Calculated properties

formula & symmetry & experiment & functional & result \\
\hline
ordered LiSn$_{0.5}$Si$_{0.5}$Te$_2$ & I-42m, #121 & - & r²SCAN & ρ$_{calc}$ 4.77 g cm⁻³; energy relative to competing phases 69 meV per atom; energy of cohesion 3.02 eV/atom \\
Li$_2$BiSbSe$_4$ & R-3m, #166 & - & r2SCAN+rVV10 & ρ$_{calc}$ 5.86 g cm⁻³; energy relative to competing phases 6 meV per atom; energy of cohesion 3.18 eV/atom \\
hafnium(II) chloride & P6$_3$/mmc, #194 & - & rev-vdW-DF2 & ρ$_{calc}$ 6.66 g cm⁻³; energy relative to competing phases 3 meV per atom \\
vacancy-ordered double perovskite cesium hexachlorotellurate(IV) & - & density = 3.501 g/cm³ (K2PtCl6 type, 298 K, pycnometry in toluene) & r2SCAN+rVV10 & ρ$_{calc}$ 3.60 g cm⁻³; energy relative to competing phases -107 meV per atom; energy of cohesion 2.94 eV/atom \\
Li2SiAs2 & Fdd2 & - & r²SCAN & ρ$_{calc}$ 3.29 g cm⁻³; energy relative to competing phases -9 meV per atom; energy of cohesion 3.25 eV/atom \\
TlPS$_4$ & I-4, #82 & - & r2SCAN+rVV10 & ρ$_{calc}$ 4.08 g cm⁻³; energy relative to competing phases 77 meV per atom; energy of cohesion 3.31 eV/atom \\
ordered Ga$_{0.875}$Al$_{0.125}$Sb$_{0.5}$As$_{0.5}$ & Pm, #6 & - & r2SCAN+rVV10 & ρ$_{calc}$ 5.32 g cm⁻³; energy relative to competing phases 27 meV per atom; energy of cohesion 3.34 eV/atom \\
LuScO3 & P63cm & - & r²SCAN & ρ$_{calc}$ 6.89 g cm⁻³; energy relative to competing phases 45 meV per atom; energy of cohesion 7.19 eV/atom \\
lanthanum orthoarsenate & I4$_1$/amd, #141 & - & r²SCAN & ρ$_{calc}$ 5.13 g cm⁻³; energy relative to competing phases 15 meV per atom; energy of cohesion 5.62 eV/atom \\
YZr$_2$N$_3$ & P4/nmm, #129 & - & r²SCAN & ρ$_{calc}$ 6.74 g cm⁻³; energy relative to competing phases 50 meV per atom; energy of cohesion 6.89 eV/atom; total DOS at the Fermi energy 0.25 per eV per atom \\
Pb$_3$BiAuS$_5$ & Cm, #8 & - & rev-vdW-DF2 & ρ$_{calc}$ 7.82 g cm⁻³; energy relative to competing phases 86 meV per atom \\
Ba2Ti2GeO8 & Cmm2 & - & r²SCAN & ρ$_{calc}$ 4.50 g cm⁻³; energy relative to competing phases 52 meV per atom; energy of cohesion 6.08 eV/atom \\
B2 caesium hydride & - & CsH (Fm-3m): cohesive energy = 82.7 kcal/mol (298 K); CsH (rock salt, Fm-3m): density = 3.41 g/cm³ (X-ray density) & r²SCAN & ρ$_{calc}$ 4.01 g cm⁻³; energy of cohesion 1.75 eV/atom \\
Cs$_4$Mg$_3$Br$_4$Cl$_6$ & I4/mmm, #139 & - & r²SCAN & ρ$_{calc}$ 3.67 g cm⁻³; energy relative to competing phases 22 meV per atom; energy of cohesion 3.35 eV/atom \\
Nb6AuIn & P4/mmm & - & r²SCAN & ρ$_{calc}$ 9.85 g cm⁻³; energy of cohesion 5.63 eV/atom; total DOS at the Fermi energy 0.703 per eV per atom \\
Fe$_4$RuSi$_5$ & P4/mmm, #123 & - & r²SCAN & ρ$_{calc}$ 7.25 g cm⁻³; energy of cohesion 5.14 eV/atom; total DOS at the Fermi energy 0.16 per eV per atom \\
RaTiS$_3$ & P6$_3$/mmc, #194 & - & r2SCAN+rVV10 & ρ$_{calc}$ 5.18 g cm⁻³; energy relative to competing phases 8 meV per atom; energy of cohesion 5.12 eV/atom; total DOS at the Fermi energy 0.05 per eV per atom \\
Ti4CO3 & Pm-3m & - & r²SCAN & ρ$_{calc}$ 5.33 g cm⁻³; energy relative to competing phases 176 meV per atom; energy of cohesion 6.56 eV/atom; total DOS at the Fermi energy 0.59 per eV per atom \\
rutile nickelous fluoride & - & density = 4.72 g/cm³ (pycnometry in benzene) & r2SCAN+U & ρ$_{calc}$ 4.81 g cm⁻³; energy relative to competing phases -665 meV per atom \\
La$_{12}$Ni$_5$Bi & Immm, #71 & - & r²SCAN & ρ$_{calc}$ 6.80 g cm⁻³; energy relative to competing phases 16 meV per atom; energy of cohesion 4.36 eV/atom; total DOS at the Fermi energy 0.91 per eV per atom \\
ordered CsInTe$_{0.5}$S$_{1.5}$ & C2/c, #15 & - & r2SCAN+rVV10 & ρ$_{calc}$ 4.30 g cm⁻³; energy relative to competing phases 6 meV per atom; energy of cohesion 3.46 eV/atom \\
palladium diphosphide & Cmce, #64 & PdP2 (C2/c): density = 5.638 g/cm³ (x-ray) & rev-vdW-DF2 & ρ$_{calc}$ 5.65 g cm⁻³; energy relative to competing phases 220 meV per atom; total DOS at the Fermi energy 0.08 per eV per atom \\
Li$_3$MgNiO$_2$F$_3$ & P4/nmm, #129 & - & r²SCAN & ρ$_{calc}$ 3.73 g cm⁻³; energy relative to competing phases 18 meV per atom; energy of cohesion 4.66 eV/atom \\
La7Te8 & Cmcm & - & r2SCAN+rVV10 & ρ$_{calc}$ 6.32 g cm⁻³; energy relative to competing phases 23 meV per atom; energy of cohesion 5.14 eV/atom; total DOS at the Fermi energy 0.52 per eV per atom \\
Ac$_2$BeO$_4$ & Pnma, #62 & - & r²SCAN & ρ$_{calc}$ 9.15 g cm⁻³; energy of cohesion 6.59 eV/atom \\
LiBTe2 & I-42d & - & r²SCAN & ρ$_{calc}$ 4.81 g cm⁻³; energy relative to competing phases 174 meV per atom; energy of cohesion 3.35 eV/atom \\
MnSnSiO6 & P312 & - & r2SCAN+U & ρ$_{calc}$ 5.74 g cm⁻³; energy relative to competing phases 49 meV per atom \\
KNa$_3$Li$_2$AlAs$_3$ & P-1, #2 & - & r²SCAN & ρ$_{calc}$ 2.71 g cm⁻³; energy relative to competing phases 55 meV per atom; energy of cohesion 2.62 eV/atom \\
Sr2LaN2 & R-3m & - & vdW-DF-cx & ρ$_{calc}$ 4.68 g cm⁻³; energy relative to competing phases 11 meV per atom; total DOS at the Fermi energy 0.19 per eV per atom \\
trifluoramine & R3c, #161 & - & r2SCAN+rVV10 & ρ$_{calc}$ 2.14 g cm⁻³; energy relative to competing phases 7 meV per atom; energy of cohesion 2.43 eV/atom \\
La2Pd2O5 & P42/m & density = 7.555 g/cm³ (powder, X-ray) & r²SCAN & ρ$_{calc}$ 7.49 g cm⁻³; energy relative to competing phases -60 meV per atom; energy of cohesion 5.76 eV/atom \\
ordered CuInTe$_{0.5}$S$_{1.5}$ & C2, #5 & - & r2SCAN+rVV10 & ρ$_{calc}$ 5.26 g cm⁻³; energy relative to competing phases 27 meV per atom; energy of cohesion 3.68 eV/atom \\